## ordered Rb₀.₆Li₀.₄I (space group Immm), (010)-oriented surface, film thickness 6.1 Å
r2SCAN+D3(BJ)-ATM results
surface energy σ: 0.16 J m⁻²

## ordered Cd₀.₅Hg₀.₅S₀.₂₅Te₀.₇₅ (space group Cm), (010)-oriented surface, film thickness 6.7 Å
DFT-HSE06 results
remark: doubtful: it includes the strain energy of another functional's geometry
surface energy σ: 0.19 J m⁻²

## Ba₂MgP₂ (space group Cmc2₁), (100)-oriented surface, film thickness 8.9 Å
WC results
remark: doubtful: it includes the strain energy of another functional's geometry
surface energy σ: 0.93 J m⁻²

## AsBa₂GaSn (space group P2₁/m), (100)-oriented surface, film thickness 7.5 Å
DFT (LDA) results
remark: doubtful: it includes the strain energy of another functional's geometry
surface energy σ: 0.40 J m⁻²

## CaZnGe (space group P63/mmc), (11-20) surface, 8.5 Å film
BEEF-vdW results
remark: doubtful: it includes the strain energy of another functional's geometry
surface energy σ: 0.95 J m⁻²

## PbO2 (space group Pnma), (001) surface, 11.3 Å film
DFT-r2SCAN results
surface energy σ: 1.27 J m⁻²

## NaAuSe2 (space group P21/c), (100) surface, 13.6 Å film
DFT-r2SCAN results
surface energy σ: 0.30 J m⁻²

## ordered Mg₀.₂Cd₀.₄Hg₀.₄S (space group I4̄m2), (100)-oriented surface, film thickness 4.1 Å
DFT (LDA) results
remark: doubtful: it includes the strain energy of another functional's geometry
surface energy σ: 0.49 J m⁻²

## Mn₂Rh₃Si (space group Cmmm), (010)-oriented surface, film thickness 18.9 Å
MACE-MPA-0 (machine-learned potential) results
surface energy σ: 1.86 J m⁻²

## BrCsHgI₂ (space group P2₁/m), (010)-oriented surface, film thickness 16.8 Å
DFT-PBEsol results
surface energy σ: 0.06 J m⁻²

## BiCuO₂ (space group C2/m), (010)-oriented surface, film thickness 3.6 Å
DFT-HSE06 results
surface energy σ: 0.23 J m⁻²

## Cu₂Ni (space group P3̄m1), (101̄1)-oriented surface, film thickness 10.2 Å
r2SCAN+rVV10 results
surface energy σ: 2.14 J m⁻²

## Mo₂Nb₂V₃ (space group R3̄m), (0001)-oriented surface, film thickness 6.2 Å
SOGGA results
remark: doubtful: it includes the strain energy of another functional's geometry
surface energy σ: 3.36 J m⁻²

## AlAu₂ (space group Cmc2₁), (010)-oriented surface, film thickness 17.7 Å
HISS results
remark: doubtful: it includes the strain energy of another functional's geometry
surface energy σ: 1.27 J m⁻²

## GePtSi₂Zr₂ (space group Pmn2₁), (100)-oriented surface, film thickness 8.1 Å
DFT-PBEsol results
surface energy σ: 1.74 J m⁻²

## NaNiO6I (space group P312), (11-20) surface, 9.9 Å film
r2SCAN+rVV10 results
remark: doubtful: it includes the strain energy of another functional's geometry
surface energy σ: 1.34 J m⁻²

## Mg₄Sn₃ (space group Immm), (100)-oriented surface, film thickness 6.5 Å
MACE-MPA-0 (machine-learned potential) results
surface energy σ: 0.50 J m⁻²

## FeCo4Ni8 (space group C2/m), (100) surface, 7.8 Å film
AM05 results
remark: doubtful: it includes the strain energy of another functional's geometry
surface energy σ: 3.40 J m⁻²

## BaMg₃ (space group P6₃/mmc), (0001)-oriented surface, film thickness 8.0 Å
DFT-HSE06 results
remark: doubtful: it includes the strain energy of another functional's geometry
surface energy σ: 0.48 J m⁻²

## palladium(II) selenide (space group R3m), (112̄0)-oriented surface, film thickness 10.6 Å
DFT-PBEsol results
surface energy σ: 0.57 J m⁻²

## AuH₂Li (space group R3̄m), (112̄0)-oriented surface, film thickness 4.7 Å
r2SCAN+D3(BJ)-ATM results
surface energy σ: 0.54 J m⁻²

## Au₃CuIn (space group P2₁/c), (110)-oriented surface, film thickness 8.7 Å
DFT-HSE06 results
remark: doubtful: it includes the strain energy of another functional's geometry
surface energy σ: 0.91 J m⁻²

## BaCa₂Sn (space group Cmcm), (001)-oriented surface, film thickness 9.0 Å
PET-OMAD-S (machine-learned potential) results
surface energy σ: 0.48 J m⁻²

## O₃SrV (space group P2₁/m), (010)-oriented surface, film thickness 7.9 Å
DFT-r2SCAN results
surface energy σ: 0.71 J m⁻²